First-principles data

the first transition state in the aqueous oxidation of the Si-P bond of SiH2(OH)-PH2 (a cluster model of phosphorus-doped silicon) by H2O2 (3 further explicit waters, etchant at 1 mol/L, multistep oxidation; at this point: Si-O forms and H transfer) was studied in B3LYP-D4/C-PCM, where its silicon–phosphorus separation along the bond to the leaving group equals 2.301 Å, its magnitude of the unstable-mode frequency equals 446 cm^-1, its forming Si–O bond distance equals 1.987 Å and its forming bond–leaving group bond angle equals 83 degrees.